Calculations on a C atom (in C2H5Zn; bonded to 2 H, C and Zn) of the adsorbed product of the step O-H* + ZnEt2 → O-ZnEt* + C2H6 on hydroxylated hexagonal La2O3(0001) (10.0 OH/nm²) (coverage 0.83 per nm²) with r²SCAN ΔSCF on r²SCAN+rVV10 geometries (remark: not checked against measurements; one of several forms of this termination; the surface is metastable, as it has a lower form; the product may have lower forms) yield an initial-state part of the C 1s binding-energy shift relative to C bonded to 2 H, C and Zn in gaseous diethylzinc of -1.12 eV. Calculations on a C atom (in C2H6In; bonded to 3 H and In; one of 2 alike) of the adsorbed product of the step O-H* + InMe3 → O-InMe2* + CH4 on TiN(111) with a complete O monolayer at the would-be N positions and 1/3 ML of H bound to O (coverage 1.08 per nm²) with r²SCAN ΔSCF on r²SCAN+rVV10 geometries (remark: not checked against measurements; an idealized termination; the product may have lower forms) yield an initial-state part of the C 1s shift (relative to C bonded to 3 H and In in gaseous InMe3, after adding the adsorbate-free surface's work function) of 0.04 eV.